Calculations on Mn6ZnHgCN [P4/mmm, tetragonal] (superlattice with a 2 + 2 repeat) with PBE (remark: doubtful) yield a magnetic moment of 1.55 μB per atom. With PBEsol, we obtain for AlZnFe2Co4 [P4/mmm, tetragonal] (superlattice with a 2 + 2 repeat) a formation energy of -0.16 eV per atom. With PBE+D3(BJ), we obtain for a sheet of CdCl2 an ionization energy of 7.99 eV. With LDA, we obtain for ordered Sc0.5In0.5N [R-3m, rhombohedral] (remark: doubtful: it includes the strain energy of another functional's geometry) a formation energy of -1.16 eV per atom. With WC, we obtain for Fe6NiPt [P4/mmm, tetragonal] (superlattice with a 1 + 1 repeat) a magnetic moment of 2.10 μB per atom. With PET-OMAD-S+D3(BJ) (machine-learned potential), we obtain for ordered ZnTe0.5S0.5 [P-4m2, tetragonal] a formation energy of -0.54 eV per atom. Calculations on AgYF4 [R-3m, rhombohedral] with SevenNet-l3i5+D3(BJ) (machine-learned potential) yield a shear modulus (Hill average) of 22.38 GPa, a Young's modulus (Hill average) of 60.76 GPa, an elastic constant C11 of 128.9 GPa, an elastic constant C12 of 61.16 GPa, an elastic constant C13 of 48.46 GPa and an elastic constant C33 of 84.65 GPa. With r2SCAN, we obtain for tin antimonide [P6/mmm, hexagonal] (superlattice with a 4 + 4 repeat) a density of states within about 0.4 eV of the Fermi level of 0.509 states/eV per atom. With PBEsol, we obtain for Mg3AsP [Cmme] (1 + 1 superlattice) a mean distance from P to its 6 nearest neighbours of 2.595 Å. Calculations on HfWN2 [P-6m2, hexagonal] with PBE yield a volume of 11.0 Å³ per atom. With PBEsol, we obtain for Al2Ga2N2PAs [P1, triclinic] (superlattice with a 2 + 2 repeat) a density of 4.313 g/cm³, a mean distance to the nearest neighbour of 2.052 Å, a lattice constant a of 5.903 Å, a lattice constant b of 6.093 Å, a lattice constant c of 7.008 Å and a mean distance from Ga to its nearest neighbour of 2.041 Å. With PBE+D3(BJ), we obtain for WMoS2Te2 [P3m1, trigonal] an electron effective mass of 0.50 electron masses. With MACE-MPA-0 (machine-learned potential), we obtain for Pb3CdSe4 [C2/m, monoclinic] an elastic Debye temperature of 168.1 K. Calculations on BaPbHf2O6 [P4/mmm, tetragonal] with r2SCAN yield a density of 9.323 g/cm³, a mean distance to the nearest neighbour of 2.237 Å, a lattice constant a of 4.142 Å, a lattice constant c of 8.279 Å and a mean distance from Hf to its 6 nearest neighbours of 2.071 Å. With HSE03, we obtain for a two-dimensional (2D) nanosheet of WSeTe (bilayer, parallel stacking, Se above a hollow site) a calculated band gap of 0.95 eV. Calculations on a two-dimensional (2D) nanosheet of tin(IV) oxide (bilayer, one layer rotated by 180°, O directly above Sn) with PBE+D3(BJ) yield a lattice constant a of 3.218 Å, a mean distance to the nearest neighbour of 2.115 Å, a height between the outermost atoms of 6.521 Å and a spacing of the two layers' centres of 4.495 Å. Calculations on CuGaSeS [P-4, tetragonal] (superlattice with a 2 + 2 repeat) with BLYP yield a calculated band gap of 0.36 eV. Experimentally, CuGaSeS (I-42d) has an optical gap of 1.92 eV (temperature not clearly stated, probably 77 K, absorption). Calculations on a two-dimensional (2D) nanosheet of cobalt(IV) oxide with HSE03 yield a magnetic moment of 0.33 μB per atom. With AM05, we obtain for Mn2Ni2SeSTe2 [P3m1, trigonal] (superlattice with a 1 + 1 repeat) a volume of 17.0 Å³ per atom. With PET-OMAD-S (machine-learned potential), we obtain for GaAlSbAs [Pm] (3 + 3 superlattice) a formation energy of -0.22 eV per atom. Calculations on a two-dimensional (2D) nanosheet of stannic sulfide (bilayer, parallel stacking, S over Sn) with r2SCAN+rVV10 yield an ionization energy of 7.05 eV. With revPBE, we obtain for Mg2CdZnSe2S2 [C2/m] (2 + 2 superlattice) a hole mass (harmonic mean over directions) of 0.471 m_e. Calculations on Li2FeO2 [P-3m1] with LDA yield a density of states within about 0.4 eV of the Fermi level of 0.341 states/eV per atom, a spin polarisation near the Fermi level of -99.97 % and a largest spin moment on one atom of 3.380 μB. Calculations on Mg2CdAs2 [P-4m2, tetragonal] with MACE-MPA-0 (machine-learned potential) yield a volume of 22.2 Å³ per atom. Calculations on a sheet of PbHgTe2 (two layers, turned 180°, Te over Te) with r2SCAN+D3(BJ) (remark: doubtful) yield an ionization energy of 5.32 eV. With PBE+D3, we obtain for CaCdCl4 [C2/m] a formation energy of -1.87 eV per atom. With PET-OMat-S (machine-learned potential), we obtain for GaAlS3 [Cc, monoclinic] a shear modulus (Hill average) of 22.39 GPa, a Young's modulus (Hill average) of 53.04 GPa, a highest zone-centre vibration of the computed cell of 483.1 cm⁻¹, a Poisson's ratio (Hill average) of 0.185, a longitudinal speed of sound in a polycrystal of 4.526 km/s and a transverse speed of sound in a polycrystal of 2.815 km/s. Calculations on MgCdZn2O4 [P-4m2, tetragonal] (superlattice with a 2 + 2 repeat) with LDA yield a formation energy of -1.89 eV per atom. Calculations on HfScV2Al4Sb4 [C222] (1 + 1 superlattice) with PBE yield a volume of 19.2 Å³ per atom. With optB86b-vdW, we obtain for a two-dimensional (2D) nanosheet of HfSTe (double layer, interlayer rotation 180°, S–S eclipsed across the interface) (remark: doubtful) a work function of 4.83 eV. With PBE0@PBE, we obtain for B2TaNbO8 [Pmma, orthorhombic] (superlattice with a 2 + 2 repeat) a calculated band gap of 5.70 eV. With PBE, we obtain for Cs2WBr3Cl3 [R3m, rhombohedral] (superlattice with a 1 + 1 repeat) a formation energy of -1.28 eV per atom.